* α-quartz SiO2(0001) with a geminal silanol density of 9.7 nm⁻², band of the Si-O stretch of O bonded to Hf and Si (mixed with the Hf-O stretch of O bonded to Hf and Si; one mode per cell) at the reacting site after the step O-H* + HfCl4 → O-HfCl3* + HCl, cell area 1.4 nm²: rev-vdW-DF2 (remark: not checked against measurements; the product may have lower forms) infrared intensity (per cell, field normal to the surface) 190 km/mol
* Si(001)-2×1 with all other surface sites capped by H, band of the antisymmetric Si-C stretch of C bonded to four Si (mixed with the rock of SiH3 bonded to C; the lower in wavenumber of 2 such; 2 modes per cell) at the reacting site after the step Si2H6(g) → SiH3* + SiH3* (at the two atoms of one dimer (bare Si and bare C)), cell area 2.4 nm²: PBEsol (remark: not checked against measurements; the product may have lower forms; less sure, as it couples to atoms that were held) infrared intensity (per cell, field normal to the surface) 0.4 km/mol
* β-Si3N4(0001) functionalized with NH2 at 6.0/nm² and NH at 6.0/nm², band of the rock of NH2 bonded to N (mixed with the bend of NH bonded to Mo and N; wag of NH2 bonded to two Si; one mode per cell) at the reacting site after the step N-MoF5* + N2H4 → N-MoF4(NHNH2)* + HF (earlier: MoF6 binds at N-H and loses F as HF; one surface proton had also moved), cell area 1.5 nm²: rev-vdW-DF2 (remark: not checked against measurements; the product may have lower forms) infrared intensity (per cell, field normal to the surface) 15 km/mol
* clean Ru(0001), band of the symmetric C-H stretch of CH3 bonded to Al (one mode per cell) at the reacting site before the step AlMe2* → AlMe* + Me* (earlier: AlMe3 monomer dissociates at its bond to Me), cell area 1.0 nm²: PBEsol (remark: not checked against measurements; one Me had left the Al atom beforehand, which the equation doesn't show; other bonds also changed, which the equation doesn't show) infrared intensity (per cell, field normal to the surface) 2.2 km/mol
* hydroxylated monoclinic HfO2(-111), with 2.3 terminal OH and 2.3 bridging OH per nm², band of the symmetric Mo-F stretch of F bonded to Mo (one mode per cell) at the reacting site after the step O-MoF5* + H2O → O-MoF4(OH)* + HF (earlier: MoF6 binds at O-H and loses F as HF), 1.3 nm² cell: rev-vdW-DF2 (remark: not checked against measurements; other bonds also changed, which the equation doesn't show; the product may have lower forms) infrared intensity (per cell, field normal to the surface) 75 km/mol